We ran r2SCAN on Sr$_{3}$AlN$_{3}$ (No. 176) (for T = 600 K) and found that its lattice thermal conductivity along the a axis is 2.2 W/m-K, its κ$_{ph}$ ∥ b is 2.2 W/m-K and its lattice thermal conductivity κ$_{l}$ in the c direction is 3.4 W/m-K.
When holes in Ba$_{2}$Cd$_{2}$As$_{3}$ (No. 12) is calculated with HSE06 with spin–orbit coupling, the S at carrier concentration 1e+18 cm⁻³ and T = 900 K is 130 μV/K, the S at carrier concentration 1e+19 cm⁻³ and T = 900 K is 358 μV/K, the S at carrier concentration 1e+20 cm⁻³ and T = 900 K is 184 μV/K and the S at carrier concentration 1e+21 cm⁻³ and T = 900 K is 36 μV/K.